Simulation summary

rhombohedral Pt3Y8PSe4 in R-3m, cobalt-for-platinum substitution (CoPt), 1 in 6; DFT-r2SCAN; density of electronic states g(E) within roughly 0.4 eV on either side of the Fermi level 0.616 states/eV per atom
tetragonal Rh2PtS4 in I4_1/amd, bismuth-for-sulfur substitution (BiS), 1 in 16; DFT (LDA); density of electronic states g(E) within roughly 0.4 eV on either side of the Fermi level 0.499 states/eV per atom
1T-niobium(IV) sulfide, platinum-for-niobium substitution (PtNb), 1 in 9; DFT-r2SCAN; density of electronic states g(E) within roughly 0.4 eV on either side of the Fermi level 0.470 states/eV per atom
tetragonal Sn2Rh in I4/mcm, palladium-for-rhodium substitution (PdRh), 1 in 8; DFT-r2SCAN; density of electronic states g(E) within roughly 0.4 eV on either side of the Fermi level 0.350 states/eV per atom
tetragonal Ir2TiCaGe in I-4m2, neutral iridium vacancy (VIr), 25-atom cell; optB88-vdW; density of electronic states g(E) within roughly 0.4 eV on either side of the Fermi level 0.731 states/eV per atom
Ta6VC7 in R-3m, Nb substituting for Ta (site 3 of 3), 16.7% Nb; HISS; density of electronic states g(E) within roughly 0.4 eV on either side of the Fermi level 0.279 states/eV per atom
trigonal Ta3BaK2O9 in P-3m1, zirconium-for-tantalum substitution (ZrTa) (site 2 of 2), 1 in 6; HISS; density of electronic states g(E) within roughly 0.4 eV on either side of the Fermi level 0.112 states/eV per atom
Zr2NbSi2 in P4/mbm, neutral H interstitial, 30-atom cell; DFT-PBEsol; density of electronic states g(E) within roughly 0.4 eV on either side of the Fermi level 0.426 states/eV per atom